Computed values

Calculations on Ta3TiMo2Pt2 (I4mm) with EAM (force field) yield a volume of 16.9 Å³/atom.
With hybrid DFT (HSE06), we obtain for triclinic Ag4TeSeS6 (P1) a calculated smallest direct gap of 2.260 eV and a median energy of the optical transitions of 5.436 eV.
Calculations on tetragonal CaHF (P4/nmm) with DFT (PBEsol) yield an elastic constant C33 of 121.5 GPa, an elastic constant C44 of 32.41 GPa, a Poisson's ratio (Hill average) of 0.253, a longitudinal speed of sound in a polycrystal of 6.697 km/s, a transverse speed of sound in a polycrystal of 3.852 km/s and an elastic Debye temperature of 539.4 K.
With DFT (r2SCAN), we obtain for tetragonal ordered Mo0.5W0.5O3 (P4mm) (remark: doubtful) a hole mass (harmonic mean over directions) of 1.598 m_e.
Calculations on trigonal Cs2LiVI6 (P-3m1) (+1% uniaxial strain along [0001]) with PBEsol+DMFT yield a largest lasting moment of a d shell in the paramagnet of 2.173 μB and a largest instantaneous moment of a d shell of 2.429 μB.
In the lab, AgAlTe2 (I-42d) at ambient pressure shows a band gap of 2.27 eV. Calculations on tetragonal AgAlTe2 (I-42d) (at 1.5 GPa) with DD-r²SCANH yield a calculated smallest direct gap of 2.396 eV.
With MS1, we obtain for tetragonal Nb2MoAl (P4/mmm) a volume of 16.7 Å³/atom.
Calculations on tetragonal PbNiBiF (P4/nmm) (+1.5% uniaxial strain along [001], other dimensions held) with WC (remark: doubtful: the k-mesh, or the interpolation on it, may be too coarse) yield a density of states within about 0.2 eV of the Fermi level of 0.632 states/eV per atom.
Calculations on rhombohedral Ge6SnSe8 (R-3) with rev-vdW-DF2 yield an energy of formation of -0.20 eV/atom.
With DFT (LDA), we obtain for rhombohedral Lu6MoO12 (R-3) (remark: doubtful: it includes the strain energy of another functional's geometry) an energy of formation of -3.64 eV/atom.
With mBEEF, we obtain for PbCdF4 (P4/mmm) (at 15 GPa) a calculated band gap of 3.80 eV.
With hybrid DFT (HSE06), we obtain for ZrTaTi2V2Ru2 (P-4m2) a volume of 16.1 Å³/atom.
Calculations on orthorhombic Hf3NbN4 (Fmmm) with DFT (PBEsol) yield a volume of 11.1 Å³/atom.
Calculations on tetragonal Hf2TaGe2 (P4/mbm) with DFT (PBEsol) yield a calculated band gap of 0.00 eV.
Calculations on Sc2Ni2Zn (Immm) (at 6 GPa) with DFT (PBEsol) yield a density of states within about 0.2 eV of the Fermi level of 0.608 states/eV per atom.
Calculations on monoclinic C8H10P2 (P21/c) with r²SCAN+D3(BJ) yield a shortest distance from H to its first shell of neighbours of 1.092 Å and a longest distance from H to its first shell of neighbours of 1.102 Å.
Calculations on FeBi6O12 (R-3) with CHGNet 0.3.0 (machine-learned potential) yield a lowest optical phonon at the zone centre (negative if imaginary) of 30.16 cm⁻¹.
With GLLB-SC, we obtain for B-Nb2O5 (C2/c) a hole mass (harmonic mean over directions) of 3.934 m_e.
With DD-r²SCANH, we obtain for monoclinic C14H14Cl2N2O4Pt (C2/c) (at 6 GPa) a calculated band gap of 4.46 eV.
With SevenNet-l3i5 (machine-learned potential), we obtain for MnPt15 (Pm-3m) an elastic constant C11 of 173.8 GPa, an elastic constant C12 of 228.5 GPa and an elastic constant C44 of 118.0 GPa.
Calculations on Be2SSe (I-42d) (-3% biaxial strain in the (100) plane, other dimensions held) with TASK (remark: doubtful) yield a mean electron mass of 0.34 m_e.
With DFT (r2SCAN), we obtain for tetragonal RbNa2AgO2 (I4/mmm) an energy of formation of -1.12 eV/atom.
Calculations on rhombohedral TiIrO3 (R3c) with PET-OMat-S (machine-learned potential) yield a lowest optical phonon at the zone centre (negative if imaginary) of 115.1 cm⁻¹.
With hybrid DFT (HSE06), we obtain for orthorhombic CsNa2Bi (Pmmn) (remark: doubtful: it includes the strain energy of another functional's geometry) an energy of formation of -0.45 eV/atom.